Calculated properties

a Si dangling bond (backed by three Si) near the interface of HfSiO4 on Si(001) (0.5 Å into the Si from interface 2, the lower (001) face of Si against HfSiO4, total charge +1, reaction: Si-H → bare Si + H in a nearby bond) was studied in DFT-HSE06 (remark: one path at one site in one model; this method missed its lab check), where its transition-state energy relative to the neutral passivated site and a hole at the Si valence-band maximum equals 2.26 eV and its final-state energy relative to the neutral passivated site and a hole at the Si valence-band maximum equals 1.73 eV.